ordered PtSn0.5Ge0.5 (P-6m2) | DFT-r2SCAN | theoretical density 12.84 g/cm^3 | ΔE vs. competing phases 53 meV per atom | cohesion energy 5.11 eV per atom | Fermi-level density of states 0.39 per eV per atom
MnRh2Hg (P21/m) | DFT-r2SCAN | theoretical density 12.20 g/cm^3 | ΔE vs. competing phases 113 meV per atom | cohesion energy 3.77 eV per atom | Fermi-level density of states 0.71 per eV per atom